At the DD-PBE0 on HSE06 geometries level, a substitutional manganese impurity at the lanthanum site (MnLa) in hexagonal La2O3 (+1 charge state, S = 3/2, symmetry close to Cs) (remark: this charge is never the stable one) shows a total lanthanum spin population of 0.03 electrons, a total manganese spin population of 2.78 electrons and a total oxygen spin population of 0.19 electrons.

At the HSE06 on r²SCAN geometries level, an O atom (bonded to 3 In; 3.39 Å from the defect) at an O vacancy (charge +2; the missing O was bonded to 4 In and 1 Zn; nearest metals In at 2.3 Å, In at 2.3 Å, Zn at 2.4 Å, In at 2.4 Å and In at 2.5 Å) in indium zinc oxide (amorphous, 2 In per 1 Zn) (remark: such values missed their lab check; a learned potential made the glass) shows a ¹⁷O C_Q of 4.04 MHz.